Simulation summary

DFT (r2SCAN) predicts that V_Ni× (next to 4 Ni and 8 Pt) in PtNi (C2/m, monoclinic) (32-atom cell, Ni-rich growth conditions) has a formation enthalpy of 1.30 eV.

hybrid DFT (HSE06) predicts that Zr_Ba in rhombohedral BiBaO₃ (substitution level 1/8) (remark: doubtful: it includes the strain energy of another functional's geometry) has a substitution energy of -1.32 eV.

DFT (PBEsol) gives Pd substituting for Pt in ScPtGe (Pnma) (1 in 8) an average DOS within approximately ±0.4 eV of the Fermi level of 0.434 states/eV per atom.

DFT (LDA) gives a neutral In vacancy (site 1 of 2) in In2GaAl4P7 (Cm) (28-atom cell) a max. atomic spin moment ms of 0.400 Bohr magnetons.

HSE06+D3(BJ) predicts that a two-dimensional crystal of MoNbS₃Se (Pm, monoclinic) (N = 4 layers) has an average DOS within approximately ±0.2 eV of the Fermi level of 0.340 states/eV per atom.

hybrid DFT (HSE06) predicts that V_Zr× in ZrScSi (P4/nmm, tetragonal) (periodic cell with 24 atoms) has an average DOS within approximately ±0.4 eV of the Fermi level of 0.567 states/eV per atom.

r2SCAN+D3(BJ) gives Sb₈Te₃ (C2/m, monoclinic) a length of lattice vector a of 7.454 Å, a unit cell dimension b of 4.311 Å and a cell parameter along the c axis of 21.65 Å.

DFT (PBEsol) predicts that Sc₆TeO₁₂ (R-3, rhombohedral) has a calculated smallest valence-to-conduction band gap at the same k-point of 3.519 eV.